Crystal, Space group, Method, Bulk modulus B_0 [GPa]
Na₂PdSe₂, #36, DFT-PBEsol, 35